Calculated properties

r2SCAN on r2SCAN+rVV10 geometries gives a t-HfO2 (100) slab in vacuum (P42/nmc, 8 cation layers) (hkl for a 3.6 × 3.6 × 5.2 Å cell, surface substitution of 1 × (2 N for 3 O) per 37 Å² cell per side) (remark: not checked against measurements) an energy of the parent bulk crystal relative to the bulk monoclinic (P21/c) phase of 147.5 meV per cation.
r2SCAN+rVV10 gives a free-standing (001) film of 6 cation layers cut from tetragonal (P42/nmc) ZrO2 (indexed on a 3.6 × 3.6 × 5.2 Å cell, with 1 HCl taken up on each face per 26 Å² cell) (remark: not checked against measurements) an energy of the parent bulk crystal relative to the bulk monoclinic (P21/c) phase of 60.9 meV per cation.
LDA on r2SCAN+rVV10 geometries gives a free-standing (001) film of 6 cation layers cut from polar orthorhombic (Pca21) Hf0.5Zr0.5O2 (polar axis c, Hf and Zr in alternate planes, with 1 H2O taken up on each face per 26 Å² cell, faces named by its polarization as cut) (remark: not checked against measurements) an energy of the parent bulk crystal relative to the bulk monoclinic (P21/c) phase of 43.9 meV per cation.